Within r2SCAN meta-GGA, SrPd(SO4)2 (R-3) is found to have a V_zz at the Sr nucleus of -0.37 ×10²¹ V/m², an asymmetry parameter of the electric field gradient at Sr of 0.01, an unsigned quadrupole coupling constant (QCC) of Sr of 2.75 MHz, a frequency of the uppermost Sr NQR line of 0.459 MHz, a V_zz at the S nucleus of -0.26 ×10²¹ V/m² and an asymmetry parameter of the electric field gradient at S of 0.11.

YAgSeS (#35) was studied in r2SCAN meta-GGA, where its V_zz at the Ag nucleus equals 5.81 ×10²¹ V/m², its asymmetry parameter of the electric field gradient at Ag equals 0.17, its V_zz at the Se nucleus equals 6.87 ×10²¹ V/m², its asymmetry parameter of the electric field gradient at Se equals 0.86, its V_zz at the S nucleus equals 4.70 ×10²¹ V/m² and its asymmetry parameter of the electric field gradient at S equals 0.41.

BaSrMgSe3 (#62) was studied in r²SCAN+rVV10, where its V_zz at the Ba nucleus equals -6.14 ×10²¹ V/m², its asymmetry parameter of the electric field gradient at Ba equals 0.63, its unsigned quadrupole coupling constant (QCC) of Ba equals 35.0 MHz, its frequency of the uppermost Ba NQR line equals 18.6 MHz, its V_zz at the Sr nucleus equals -2.05 ×10²¹ V/m² and its asymmetry parameter of the electric field gradient at Sr equals 0.48.

Within r2SCAN meta-GGA, Ir2InB2 (#70) is found to have a V_zz at the In nucleus of -11.6 ×10²¹ V/m², an asymmetry parameter of the electric field gradient at In of 0.95, an unsigned quadrupole coupling constant (QCC) of In of 216 MHz, a frequency of the uppermost In NQR line of 33.2 MHz, a V_zz at the B nucleus of 2.11 ×10²¹ V/m² and an asymmetry parameter of the electric field gradient at B of 0.79.

Within r2SCAN meta-GGA, CaMgS2 (#63) is found to have a V_zz at the Ca nucleus of -0.77 ×10²¹ V/m², an asymmetry parameter of the electric field gradient at Ca of 0.91, an unsigned quadrupole coupling constant (QCC) of Ca of 0.757 MHz, a frequency of the uppermost Ca NQR line of 0.148 MHz, a V_zz at the Mg nucleus of -1.54 ×10²¹ V/m² and an asymmetry parameter of the electric field gradient at Mg of 0.01.

Within r²SCAN+rVV10, Rb2Cu2SeS (#38) is found to have a V_zz at the S nucleus of -5.04 ×10²¹ V/m², an asymmetry parameter of the electric field gradient at S of 0.58, an unsigned quadrupole coupling constant (QCC) of S of 8.46 MHz and a frequency of the uppermost S NQR line of 4.46 MHz.

Within r2SCAN meta-GGA, SrInNbO5 (#15) is found to have a V_zz at the Sr nucleus of 9.71 ×10²¹ V/m², an asymmetry parameter of the electric field gradient at Sr of 0.29, an unsigned quadrupole coupling constant (QCC) of Sr of 71.6 MHz, a frequency of the uppermost Sr NQR line of 11.9 MHz, a V_zz at the In nucleus of 6.16 ×10²¹ V/m² and an asymmetry parameter of the electric field gradient at In of 0.12.

Within r²SCAN+rVV10, Ho2MgSe4 spinel is found to have a V_zz at the Mg nucleus of 0.00 ×10²¹ V/m², a V_zz at the Se nucleus of 6.56 ×10²¹ V/m² and an asymmetry parameter of the electric field gradient at Se of 0.00.

Within r2SCAN meta-GGA, Ca3Pd4Bi2As2 (#164) is found to have a V_zz at the Bi nucleus of 24.0 ×10²¹ V/m², an asymmetry parameter of the electric field gradient at Bi of 0.00, an unsigned quadrupole coupling constant (QCC) of Bi of 245 MHz, a frequency of the uppermost Bi NQR line of 40.9 MHz, a V_zz at the As nucleus of 2.15 ×10²¹ V/m² and an asymmetry parameter of the electric field gradient at As of 0.00.

Tc3NiP4 (#6) was studied in r2SCAN meta-GGA, where its V_zz at the Ni nucleus equals -1.81 ×10²¹ V/m², its asymmetry parameter of the electric field gradient at Ni equals 0.60, its unsigned quadrupole coupling constant (QCC) of Ni equals 7.08 MHz and its frequency of the uppermost Ni NQR line equals 3.75 MHz.

CoRe2O8·4H2O (#2) was studied in r²SCAN+U+rVV10, where its V_zz at the Co nucleus equals -11.0 ×10²¹ V/m², its asymmetry parameter of the electric field gradient at Co equals 0.35, its unsigned quadrupole coupling constant (QCC) of Co equals 112 MHz, its frequency of the uppermost Co NQR line equals 23.6 MHz, its V_zz at the Re nucleus equals 4.12 ×10²¹ V/m² and its asymmetry parameter of the electric field gradient at Re equals 0.99.

Within r2SCAN meta-GGA, Hf2MoZn (#123) is found to have a V_zz at the Hf nucleus of 6.64 ×10²¹ V/m², an asymmetry parameter of the electric field gradient at Hf of 0.00, an unsigned quadrupole coupling constant (QCC) of Hf of 541 MHz, a frequency of the uppermost Hf NQR line of 116 MHz, a V_zz at the Mo nucleus of 9.92 ×10²¹ V/m² and an asymmetry parameter of the electric field gradient at Mo of 0.00.

Within r2SCAN meta-GGA, MnPd5Ge (P4/mmm) is found to have a V_zz at the Mn nucleus of -0.40 ×10²¹ V/m², an asymmetry parameter of the electric field gradient at Mn of 0.00, an unsigned quadrupole coupling constant (QCC) of Mn of 3.18 MHz, a frequency of the uppermost Mn NQR line of 0.953 MHz, a V_zz at the Ge nucleus of -0.46 ×10²¹ V/m² and an asymmetry parameter of the electric field gradient at Ge of 0.00.

Within r²SCAN+U, Li4MnNb2WO12 (#1) is found to have a V_zz at the Mn nucleus of 1.73 ×10²¹ V/m², an asymmetry parameter of the electric field gradient at Mn of 0.14, an unsigned quadrupole coupling constant (QCC) of Mn of 13.8 MHz, a frequency of the uppermost Mn NQR line of 4.12 MHz, a V_zz at the W nucleus of 9.43 ×10²¹ V/m² and an asymmetry parameter of the electric field gradient at W of 0.69.

Within r2SCAN meta-GGA, La5InAl5 (#187) is found to have a V_zz at the In nucleus of 3.22 ×10²¹ V/m², an asymmetry parameter of the electric field gradient at In of 0.00, an unsigned quadrupole coupling constant (QCC) of In of 60.2 MHz and a frequency of the uppermost In NQR line of 10.0 MHz.

Within r2SCAN meta-GGA, EuAu2In4 (#62) is found to have a V_zz at the Eu nucleus of 7.61 ×10²¹ V/m², an asymmetry parameter of the electric field gradient at Eu of 0.52, an unsigned quadrupole coupling constant (QCC) of Eu of 166 MHz and a frequency of the uppermost Eu NQR line of 47.6 MHz.